formula  method  remark  reaction energy (each species adsorbed separately) [eV]
loss of one H atom from adsorbed Ru(CH₂CHCHCH₂)(CO)₃ to the Ru(0001) surface, leaving Ru(CH₂CHCHCH)(CO)₃* and H*  optB88-vdW//rev-vdW-DF2  this method puts whole depositions too far uphill  -0.26
elementary step MoF₅* + Zn* → MoF₄* + ZnF* on Mo(110)  rev-vdW-DF2  this method puts whole depositions too far uphill  -0.31
reaction Ti(N(CH3)2)2(NH3)(Cp)* → Ti(N(CH3)2)2(NH2)(Cp)* + H* on N/Ti-terminated TiN(100)  rev-vdW-DF2  this method puts whole depositions too far uphill  -0.43
reaction AlH(Cp)* → AlH* + (Cp)* on Al-terminated θ-CuAl2(001)  r2SCAN+rVV10//rev-vdW-DF2  this method puts whole depositions too far uphill  -0.05